{"compound": "SiC(10-10)", "space_group": "P6_3/mmc", "system": "4.9 Å film", "experiment": "SiC (hexagonal, P63mc): mean surface energy 3 J/m²", "method": "MACE-MPA-0 (machine-learned potential)", "surface energy [J/m²]": 1.57}
{"compound": "WVO4(100)", "space_group": "Cmmm", "system": "6.6 Å film", "method": "MACE-MPA-0 (machine-learned potential)", "surface energy [J/m²]": 1.20}
{"compound": "2H-NbS2", "method": "r2SCAN meta-GGA", "density of electronic states g(E) within roughly 0.2 eV on either side of the Fermi level [states/eV per atom]": 0.890}
{"compound": "Y2PBr2Cl", "space_group": "P4/mmm", "method": "DFT (PBEsol)", "mean atomic volume [Å^3/atom]": 27.6}
{"compound": "La2IrAgSb2(11-20)", "space_group": "R3m", "system": "7.1 Å film", "method": "DFT (PBEsol)", "computed band gap [eV]": 0.31}
{"compound": "LiMnO2", "space_group": "Fddd", "system": "neutral Mn vacancy, 32-atom cell", "method": "DFT (PBEsol)", "net μ_spin per cell [μ_B]": 3, "maximum spin magnetic moment on a single atom [μ_B]": 3.490}
{"compound": "TaNb2Al9", "space_group": "Immm", "method": "MACE-MPA-0 (machine-learned potential)", "incompressibility [GPa]": 161}
{"compound": "ZnSnN2", "space_group": "R3m", "system": "neutral N vacancy (next to 1 Sn and 3 Zn), 28-atom cell", "method": "DFT (PBEsol)", "average outward movement of the atoms coordinating the defect site [Å]": 0.177, "largest atomic shift in the host crystal [Å]": 0.358}